DFT results

Within rev-vdW-DF2, the reaction Mo((CH3)3CN)2(N(CH3)2)2* → Mo((CH3)3CN)2(N(CH3)2)* + N(CH3)2* on Mo(110) precovered with 3.4 N(CH3)2 per nm² (slab cell with a surface area of 1.75 nm²) is found to have a Mo-N distance in the transition state (breaking bond) of 2.48 Å, a magnitude of the transition state's imaginary frequency (rigid slab) of 153 cm-1, a net Bader charge on the adsorbate in the transition state of -1.26 e and a zero-point correction to the forward barrier of 0.06 eV.
the bond scission step MoNBr₃* → MoBr₃* + N* on the Mo/N-terminated (001) facet of β-Mo₂N was studied in rev-vdW-DF2 (remark: the barrier may be far too high, as the path may not begin at the reactant's lowest pose; a reactant or product has no intact minimum), where its Mo-N distance in the transition state (breaking bond) equals 2.76 Å, its magnitude of the transition state's imaginary frequency (rigid slab) equals 67 cm-1, its net Bader charge on the adsorbate in the transition state equals -1.74 e and its zero-point correction to the forward barrier equals -0.04 eV.